Simulation summary

| Formula | Symmetry | Case | Method | Remark | Result |
|---|---|---|---|---|---|
| B4 zinc oxide | - | nitrogen–nitrogen defect pair (NO–NO), charge +2, C1 symmetry, atom: the other of the defect's two N, with 1 N and 2 Zn as neighbours | DFT (r2SCAN) | the structure may be metastable in r2SCAN; the structure changed as it relaxed | largest eigenvalue of the on-site force-constant matrix (all other atoms held fixed) 131.8 eV/Å²; second-largest eigenvalue of the single-atom Hessian (all other atoms frozen) 2.68 eV/Å²; on-site force constant along the softest direction (all other atoms fixed) 1.06 eV/Å² |
| diamond cubic silicon | - | hydrogen–carbon defect pair (Hᵢ–C(Si)), charge +1, C3v symmetry, atom: the defect's C, with 1 H and 3 Si as neighbours | DFT (r2SCAN) | - | largest eigenvalue of the on-site force-constant matrix (all other atoms held fixed) 32.7 eV/Å²; second-largest eigenvalue of the single-atom Hessian (all other atoms frozen) 15.9 eV/Å²; on-site force constant along the softest direction (all other atoms fixed) 15.7 eV/Å² |
| monoclinic hafnium oxide | - | nitrogen–aluminum defect pair (NO–AlHf), charge +3, at a 3-fold site of O, C1 symmetry, atom: the defect's Al, with 4 O and 1 N as neighbours | DFT (r2SCAN) | - | largest eigenvalue of the on-site force-constant matrix (all other atoms held fixed) 29.3 eV/Å²; second-largest eigenvalue of the single-atom Hessian (all other atoms frozen) 21.5 eV/Å²; on-site force constant along the softest direction (all other atoms fixed) 15.7 eV/Å² |
| zinc-blende gallium arsenide | #216 | hydrogen–silicon defect pair (Hᵢ–Si(Ga)), charge 0, C3v symmetry, atom: the defect's Si, with 1 H and 4 As as neighbours | DFT (r2SCAN) | - | largest eigenvalue of the on-site force-constant matrix (all other atoms held fixed) 14.2 eV/Å²; second-largest eigenvalue of the single-atom Hessian (all other atoms frozen) 14.1 eV/Å²; on-site force constant along the softest direction (all other atoms fixed) 14.1 eV/Å² |
| alpha-quartz silica | - | oxygen–tin defect pair (Oᵢ–Sn(Si)), charge +2, C1 symmetry, atom: the defect's O, with 1 O as neighbours | DFT (r2SCAN) | - | largest eigenvalue of the on-site force-constant matrix (all other atoms held fixed) 65.0 eV/Å²; second-largest eigenvalue of the single-atom Hessian (all other atoms frozen) 2.75 eV/Å²; on-site force constant along the softest direction (all other atoms fixed) 0.56 eV/Å² |
| α-alumina | - | zinc–carbon defect pair (ZnAl–CAl), charge 0, C1 symmetry, atom: the defect's C, with 3 O as neighbours | DFT (r2SCAN) | - | largest eigenvalue of the on-site force-constant matrix (all other atoms held fixed) 73.6 eV/Å²; second-largest eigenvalue of the single-atom Hessian (all other atoms frozen) 62.7 eV/Å²; on-site force constant along the softest direction (all other atoms fixed) 22.6 eV/Å² |
| h-BN | P63/mmc | interstitial H next to interstitial H, at the measured lattice, charge 0, nearly C2h symmetry, atom: one of the defect's two H, with 1 H as neighbours | DFT (r2SCAN) | - | largest eigenvalue of the on-site force-constant matrix (all other atoms held fixed) 37.2 eV/Å²; second-largest eigenvalue of the single-atom Hessian (all other atoms frozen) 2.70 eV/Å²; on-site force constant along the softest direction (all other atoms fixed) 0.48 eV/Å²; H − D isotopic difference in harmonic zero-point vibrational energy (ZPVE) 62 meV |
| molybdenite (molybdenum disulfide) | #194 | hydrogen–fluorine defect pair (Hᵢ–F(S)), 2H polytype, at the measured lattice, charge 0, Cs symmetry, atom: the defect's F, with 1 H, 2 Mo and 2 S as neighbours | DFT (r2SCAN) | - | largest eigenvalue of the on-site force-constant matrix (all other atoms held fixed) 8.78 eV/Å²; second-largest eigenvalue of the single-atom Hessian (all other atoms frozen) 7.97 eV/Å²; on-site force constant along the softest direction (all other atoms fixed) 6.89 eV/Å² |
| sinoite (disilicon dinitride oxide) | - | hydrogen–oxygen defect pair (Hᵢ–O(N)), charge 0, C1 symmetry, atom: the defect's O, with 2 Si as neighbours | DFT (r2SCAN) | - | largest eigenvalue of the on-site force-constant matrix (all other atoms held fixed) 48.6 eV/Å²; second-largest eigenvalue of the single-atom Hessian (all other atoms frozen) 17.8 eV/Å²; on-site force constant along the softest direction (all other atoms fixed) 6.21 eV/Å² |
| diamond-cubic germanium | - | substitutional phosphorus atom (PGe), at the measured lattice, charge +1, Td symmetry, atom: the defect's P, with 4 Ge as neighbours | DFT (r2SCAN) | - | largest eigenvalue of the on-site force-constant matrix (all other atoms held fixed) 10.8 eV/Å²; second-largest eigenvalue of the single-atom Hessian (all other atoms frozen) 10.8 eV/Å²; on-site force constant along the softest direction (all other atoms fixed) 10.8 eV/Å² |
| beta-gallium oxide | #12 | nitrogen–carbon defect pair (NO–CO), charge +3, at a 3-fold site of O, C1 symmetry, atom: the defect's N, with 1 C and 2 Ga as neighbours | DFT (r2SCAN) | the structure may be metastable in r2SCAN | largest eigenvalue of the on-site force-constant matrix (all other atoms held fixed) 58.3 eV/Å²; second-largest eigenvalue of the single-atom Hessian (all other atoms frozen) 21.1 eV/Å²; on-site force constant along the softest direction (all other atoms fixed) 8.26 eV/Å² |
| HfZrO4 | Pc | interstitial O, polar orthorhombic phase, Hf and Zr in alternate (001) planes, charge 0, at a 3-fold site of O, C1 symmetry, atom: the defect's O, with 1 O, 2 Hf and 2 Zr as neighbours | DFT (r2SCAN) | the structure may be metastable in r2SCAN | largest eigenvalue of the on-site force-constant matrix (all other atoms held fixed) 34.0 eV/Å²; second-largest eigenvalue of the single-atom Hessian (all other atoms frozen) 15.0 eV/Å²; on-site force constant along the softest direction (all other atoms fixed) 5.09 eV/Å² |
| w-aluminum nitride | - | substitutional boron impurity at the aluminum site (BAl), charge 0, C3v symmetry, atom: the defect's B, with 4 N as neighbours | DFT (r2SCAN) | - | largest eigenvalue of the on-site force-constant matrix (all other atoms held fixed) 16.1 eV/Å²; second-largest eigenvalue of the single-atom Hessian (all other atoms frozen) 14.8 eV/Å²; on-site force constant along the softest direction (all other atoms fixed) 14.7 eV/Å² |
| β-Si3N4 | P63/m | C on N's site next to C on Si's site, charge -3, C1 symmetry, atom: one of the defect's two C, with 1 C and 2 Si as neighbours | DFT (r2SCAN) | further local modes may be missing | largest eigenvalue of the on-site force-constant matrix (all other atoms held fixed) 59.4 eV/Å²; second-largest eigenvalue of the single-atom Hessian (all other atoms frozen) 30.6 eV/Å²; on-site force constant along the softest direction (all other atoms fixed) 10.1 eV/Å² |
| wurtzite gallium nitride | #186 | interstitial fluorine (Fᵢ), charge -1, C3v symmetry, atom: the defect's F, with 3 Ga and 6 N as neighbours | DFT (r2SCAN) | further local modes may be missing | largest eigenvalue of the on-site force-constant matrix (all other atoms held fixed) 16.4 eV/Å²; second-largest eigenvalue of the single-atom Hessian (all other atoms frozen) 16.3 eV/Å²; on-site force constant along the softest direction (all other atoms fixed) 12.1 eV/Å² |
| 4H-silicon carbide | #186 | carbon–scandium defect pair (Cᵢ–Sc(Si)), 4H polytype, charge +1, Cs symmetry, atom: the defect's C, with 1 C, 1 Si and 1 Sc as neighbours | DFT (r2SCAN) | - | largest eigenvalue of the on-site force-constant matrix (all other atoms held fixed) 72.3 eV/Å²; second-largest eigenvalue of the single-atom Hessian (all other atoms frozen) 15.7 eV/Å²; on-site force constant along the softest direction (all other atoms fixed) 6.11 eV/Å² |
| monoclinic zirconia | - | magnesium–chlorine defect pair (MgZr–ClO), charge +3, at a 3-fold site of O, C1 symmetry, atom: the defect's Cl, with 2 O, 1 Mg and 3 Zr as neighbours | DFT (r2SCAN) | - | largest eigenvalue of the on-site force-constant matrix (all other atoms held fixed) 28.2 eV/Å²; second-largest eigenvalue of the single-atom Hessian (all other atoms frozen) 22.7 eV/Å²; on-site force constant along the softest direction (all other atoms fixed) 12.7 eV/Å² |
| bixbyite indium oxide | #206 | oxygen–oxygen defect pair (Oᵢ–Oᵢ), charge 0, C1 symmetry, atom: one of the defect's two O, with 1 O and 2 In as neighbours | DFT (r2SCAN) | - | largest eigenvalue of the on-site force-constant matrix (all other atoms held fixed) 28.0 eV/Å²; second-largest eigenvalue of the single-atom Hessian (all other atoms frozen) 15.0 eV/Å²; on-site force constant along the softest direction (all other atoms fixed) 2.87 eV/Å² |